Computed values

DD-PBE0 on HSE06 geometries gives Fe on Ga's site next to Li on Ga's site in wurtzite GaN (space group P63mc) (charge +1, spin 3, about Cs symmetry, nucleus: Ga with 4 N at 1.93 to 1.95 Å, 5.57 Å from the atom with the most spin, mean of 2 alike) (remark: may be spin-contaminated) an e²qQ/h for ⁶⁹Ga of 13.5 MHz and a site spin magnetisation (Voronoi-cell integration) of -0.006 electrons.